Computed values

HSE run on Pb3S2Se in P-3m1, (11-20) surface, 8.4 Å film finished: ionization potential = 5.00 eV
DFT-LDA run on lautite (CuAsS), (100) surface, 5.6 Å film finished: ionization potential = 4.75 eV
HSE06@PBE run on quartz (SiO2) in P3221, (0001) surface, 9.1 Å film finished: ionization potential = 9.74 eV [observed: SiO2 (amorphous): ionisation energy = 9.4 eV]
GGA-PBEsol run on In2Ga2PAs3 in Cm, (010) surface, 10.3 Å film finished: ionization potential = 4.97 eV
GGA-PBEsol run on tin oxide SnO, sheet finished: ionization potential = 5.41 eV
WC run on CuYOS in R3m, (11-20) surface, 9.5 Å film finished: ionization potential = 4.13 eV
HSE06@PBE run on wurtzite BP in P63mc, (10-10) surface, 11.1 Å film finished: ionization potential = 5.41 eV
GGA-PBEsol run on HfSSe in P2/m, sheet, 1 layer finished: ionization potential = 5.73 eV
GGA-PBEsol run on ordered Sc0.5Ga0.5N in P3m1, (11-20) surface, 5.0 Å film finished: ionization potential = 4.48 eV
GGA-PBEsol run on Al3P2As in P3m1, (11-20) surface, 7.8 Å film finished: ionization potential = 5.62 eV
PBE+D4 run on ordered RbBr0.5I0.5 in P4/mmm, (110) surface, 7.1 Å film finished: ionization potential = 5.73 eV
GGA-PBEsol run on Ga2AlAsSb2 in Imm2, (010) surface, 4.2 Å film finished: ionization potential = 4.96 eV
HSE06@PBE run on LuNaSSe in I41md, (100) surface, 11.2 Å film finished: ionization potential = 5.75 eV
GGA-PBEsol run on GeSi2N4 in P21/m, (010) surface, 4.4 Å film finished: ionization potential = 5.95 eV
GGA-PBE run on cubic Ag2O in Pn-3m, (111) surface, 11.1 Å film finished: ionization potential = 5.07 eV
DFT-LDA run on ordered In0.75Ga0.25S in Cm, sheet, 1 layer (remark: doubtful) finished: ionization potential = 6.49 eV
GGA-PBE run on ZrV2O6H2, neutral vanadium-site vacancy (v_V) in a sheet, 33-atom cell (remark: doubtful) finished: ionization potential = 6.18 eV
PBE0@PBE run on ordered Si0.5Ge0.5 in R-3m, (0001) surface, 12.9 Å film, hydrogen-capped finished: ionization potential = 5.27 eV
HSE run on Sb2SeTe2 in R-3m, sheet, 1 layer (remark: doubtful) finished: ionization potential = 5.10 eV
PBE+D3(BJ) run on zinc blende AlAs in F-43m, (110) surface, 4.1 Å film finished: ionization potential = 5.57 eV [observed: AlAs (F-43m): ionisation energy = 6 eV]
HSE06@PBE run on ordered In0.5Ga0.5N in R3m, (11-20) surface, 6.8 Å film finished: ionization potential = 6.17 eV
GGA-PBEsol run on hexagonal CdTe, (11-20) surface, 6.9 Å film finished: ionization potential = 5.48 eV [observed: CdTe (F-43m): ionisation energy = 5.7 eV]
GGA-PBE run on In2AlP2Sb in Imm2, (010) surface, 10.7 Å film finished: ionization potential = 4.61 eV
HSE run on ordered AlSe0.5S0.5, sheet finished: ionization potential = 6.49 eV